Simulation summary

According to r²SCAN, Mg at the fcc Cu Σ5 (310)[001] symmetric tilt GB (area per solute atom of 0.81 nm²) (remark: not checked against measurements) has a free-surface segregation energy from a substitutional site in bulk Cu (negative if bound) (solute at its most stable site on either fracture surface) of -0.92 eV.